{"formula": "NH3* → NH2* + H* on EtCp-precovered Ru(0001) (1.9 EtCp/nm²)", "case": "1.59 nm² cell", "xc": "rev-vdW-DF2", "remark": "this method missed its lab check on clean surfaces' barriers", "intrinsic activation energy of the surface step, from the adsorbed reactant [eV]": 1.11, "transition-state energy relative to the separately adsorbed products [eV]": 1.44, "transition-state energy relative to the gas-phase reactant [eV]": 0.31}
{"formula": "surface reaction CHC(O)O_ads → CC(O)O_ads + H_ads on single-crystal Mo(110)", "xc": "rev-vdW-DF2", "remark": "this method missed its lab check", "intrinsic activation energy of the surface step, from the adsorbed reactant [eV]": 0.76}
{"formula": "H-elimination step cyclo[C(CHCH2)CHCHCHCH]* → cyclo[C(CHCH)CHCHCHCH]* + H* on an Rh(111) slab", "xc": "rev-vdW-DF2", "remark": "this method missed its lab check", "intrinsic activation energy of the surface step, from the adsorbed reactant [eV]": 0.54}
{"formula": "reaction Ir(EtCp)(cod)* → Ir(cyclo[CCH2CH2CHCHCH2CH2CH])(EtCp)* + H* on Ir(111)", "case": "cod: 1,5-cyclooctadiene", "xc": "RPBE//rev-vdW-DF2", "remark": "the reactant is unbound in this method, so this means little", "intrinsic activation energy of the surface step, from the adsorbed reactant [eV]": 1.08}
{"formula": "the reaction CH3C(C)CH* → CH3CC* + CH* on W(110)", "xc": "optB88-vdW//rev-vdW-DF2", "remark": "the same calculation in rev-vdW-DF2 missed its lab check", "intrinsic activation energy of the surface step, from the adsorbed reactant [eV]": 0.42}
{"formula": "reaction Al(N(CH3)2)(CH3)* → Al(N(CH3)2)* + CH3* on Al-terminated γ-TiAl(110)", "xc": "optB88-vdW//rev-vdW-DF2", "remark": "the same calculation in rev-vdW-DF2 missed its lab check; only an estimate, as no saddle converged", "intrinsic activation energy of the surface step, from the adsorbed reactant [eV]": 0.90}
{"formula": "the reaction Al(MeCp)* → Al* + (MeCp)* on Al/Sc-terminated Al3Sc(111)", "xc": "optB88-vdW//rev-vdW-DF2", "remark": "the same calculation in rev-vdW-DF2 missed its lab check; DFT didn't follow the whole path", "intrinsic activation energy of the surface step, from the adsorbed reactant [eV]": 0.31, "transition-state energy relative to the gas-phase reactant [eV]": -1.50}
{"formula": "the reaction SiICH3* → CH3* + SiI* on Si-terminated hexagonal MoSi2(10-11)", "xc": "optB88-vdW//rev-vdW-DF2", "remark": "the same calculation in rev-vdW-DF2 missed its lab check", "intrinsic activation energy of the surface step, from the adsorbed reactant [eV]": 1.31}